{"formula": "H/Si(110) (initially one H atop each surface Si) with 7.2 × 10¹⁴ cm⁻² of the H replaced by F", "case": "recoil ejection of F from the surface, F atom 0.03 Å below the topmost atom, with 1 F-Si bond to the surface, 7.181 eV recoil along the outward surface normal, 1.25 nm² cell, 0 K, single trajectory", "xc": "r2SCAN molecular dynamics", "F height change z(6.55 fs) − z(0) [angstrom]": 0.54, "F height change z(14.22 fs) − z(0) [angstrom]": 1.06, "F height change z(23.14 fs) − z(0) [angstrom]": 1.55, "F height change z(33.64 fs) − z(0) [angstrom]": 2.01, "F height change z(48.64 fs) − z(0) [angstrom]": 2.53, "F height change z(66.64 fs) − z(0) [angstrom]": 3.03}